Computed values

NiSi (Pnma), randomly placed interstitial C atoms, 6.2 per 100 lattice sites, begun on the site that a learned potential chose by LDA on PBEsol geometries (remark: the interstitials may not be on their most stable site; many defects may have changed form on relaxing; a cell changed shape, which a film might not allow) → per-interstitial energy change if relaxed from the site found by a DFT search instead -0.07 eV